First-principles data

Task: estimate the BLYP result for neutral N at an interstitial site in Zn3Ir3Mg2 (space group Amm2, no. 38) (24-atom cell).
Answer: average DOS within approximately ±0.4 eV of the Fermi level 0.493 states/eV per atom

Task: estimate the GGA-PBEsol result for a (001) slab of rock-salt silver(I) fluoride (space group Fm-3m, no. 225) (9.8 Å film).
Answer: specific surface energy 0.23 J m⁻²

Task: estimate the HSE result for Cd incorporated on the Mn sublattice in MnCuTe2 (space group P-4m2, no. 115) (25% Cd).
Answer: largest local magnetic moment (spin contribution) 4.498 μB

Q: What does GGA-PBEsol give for Ti incorporated on the Al sublattice (site 1 of 2) in Al2YInN4 (space group P3m1, no. 156) (under +3% of biaxial strain in the (0001) plane (on the ordered crystal's own axes), 1 in 8)?
A: The unit-cell edge length a is 3.472 Å, the lattice constant c is 10.54 Å, the ⟨d⟩ from the doped site to its 4 NNs is 2.013 Å and the volume change per atom is -0.546 %.

Task: estimate the HSEsol result for the (11-20) surface of Ca2Cu2AsSb (space group P-6m2) (6.4 Å film) (remark: doubtful: this k-mesh is coarse for a metal).
Answer: CBM depth below vacuum 3.58 eV

Q: What does HSE give for a (11-20) slab of GaNiTlF6 (space group P312, no. 149) (5.2 Å film)?
A: The valence band maximum below the vacuum level is 7.70 eV.

Q: What does mTASK give for Ga2ZnCu2Se3S2 (space group Cm, no. 8)?
A: The m_e* is 0.18 mₑ.

Q: What does r2SCAN+rVV10 give for a neutral Ni-on-Ti antisite in TiNi2Al (space group P63/mmc) (32-atom cell)?
A: The average DOS within approximately ±0.4 eV of the Fermi level is 0.631 states/eV per atom.

Task: estimate the r2SCAN+rVV10 result for the (110) surface of IrCo2Ga (space group F-43m) (8.2 Å film).
Answer: work function Φ 5.04 eV

Task: estimate the r²SCAN result for Co substituting for Cu in NbPd6Cu (space group P4/mmm) (1 in 4).
Answer: average DOS within approximately ±0.4 eV of the Fermi level 0.691 states/eV per atom, spin polarization P close to the Fermi level -6.33 %, cell spin magnetic moment 2.911 μB and largest local magnetic moment (spin contribution) 2.358 μB

Q: What does EV93 give for Fe substituting for V in VPt2S6 (space group P-3m1) (1 in 4)?
A: The average DOS within approximately ±0.4 eV of the Fermi level is 0.348 states/eV per atom, the spin polarization P close to the Fermi level is 31.06 %, the cell spin magnetic moment is 5.686 μB and the largest local magnetic moment (spin contribution) is 2.590 μB.

Q: What does PET-MAD-S 1.6 (machine-learned potential) give for ordered Sr0.5Ca0.5N2 (space group C2, no. 5)?
A: The compression modulus is 60 GPa.